DFT results

formula	space group	case	functional	remark	result	measured
ordered In0.8Al0.2Sb	I-4m2	substitutional Te impurity at the Sb site (Te_{Sb}) (site 3 of 3), 10% Te-doped	HSE06 hybrid DFT	-	computed widest gap near the Fermi level 0.389 eV; computed gap between filled and empty levels 0.000 eV	-
SrCa3Rh2Ag2N2	Fmmm	-	r2SCAN meta-GGA	-	transverse speed of sound in a polycrystal 2.704 km/s; elastic Debye temperature 330.9 K	-
Rb3MgH5	I4/mcm	Na substituting for Rb (8-fold site), 1 in 12	DD-RSH-CAM	-	computed widest gap near the Fermi level 5.722 eV; computed gap between filled and empty levels 5.722 eV	-
Ga6N5Sb	Pm	neutral N-site vacancy (V_{N}) (site 5 of 5), simulation box of 24 atoms	rev-vdW-DF2	-	density of states within about 0.4 eV of the Fermi level 0.095 states/eV per atom	-
Ba2YCu4O8	Cmmm	-	r2SCAN meta-GGA	-	density of states within about 0.4 eV of the Fermi level 0.214 states/eV per atom	-
Mg4SnSb	P4/mmm	(101) surface, 15.7 Å slab	r2SCAN meta-GGA	-	mean distance to the nearest neighbour 2.887 Å; distance between the film's outermost nuclei 13.57 Å; shortest distance between two atoms 2.778 Å	-
Sc3Ir2NiSn3	P31m	neutral Sn-site vacancy (V_{Sn}), vs. pure elements, 27 atoms/cell	DFT (PBEsol)	-	defect formation energy 2.97 eV	-
NaLi5O6	R32	-	RPA@r²SCAN	doubtful: it includes the strain energy of another functional's geometry	energy of mixing from LiO and NaO in the P-6m2 structure 52.82 meV/atom	-
CaPdAlSi2	I-4m2	(100) surface, 6.1 Å slab	HSE06 hybrid DFT	-	computed band gap 0.00 eV	-
TaRh	P4/nmm	(001) surface, 6.0 Å film	HSE06 hybrid DFT	-	computed band gap 0.00 eV	bulk TaRh (phase not stated): band gap 0 eV (a metal, no gap)
ZrCoCu2	I4/mmm	-	PET-OMat-S (machine-learned potential)	-	lowest optical phonon at the zone centre (negative if imaginary) 147.3 cm⁻¹	-
LiBC	P6_3/mmc	(11-20) surface, 5.5 Å slab	r2SCAN meta-GGA	-	computed smallest direct gap 1.101 eV	-
TiSe2O6	P2_1/c	-	r2SCAN meta-GGA	-	energy of formation -1.67 eV/atom	-
RbBeF3	P2_12_12_1	neutral H interstitial (H_{i}), vs. pure elements, 40 atoms/cell	SevenNet-l3i5 (machine-learned potential)	-	defect formation energy 2.45 eV	-
Sr2MgAl7	P-4m2	substitutional Ge impurity at the Al site (Ge_{Al}) (site 3 of 5), substituted fraction x = 1/28	MS-PBEl	doubtful: it includes the strain energy of another functional's geometry	substitution energy -0.03 eV	-
CsRb2Ag3Bi2	R-3m	-	rVV10	-	computed widest gap near the Fermi level 0.968 eV; computed gap between filled and empty levels 0.968 eV	-